Simulation summary

Formula & Theory & Remark & Computed insulator band gap [eV] \\
\hline
amorphous Sc0.8Al0.2O1.5 on 4H-SiC & dielectric-dependent PBE0 & a learned potential made the glass & 6.04 \\
amorphous Sc0.7Y0.3O1.5 on 4H-SiC & dielectric-dependent PBE0 & a learned potential made the glass & 5.82 \\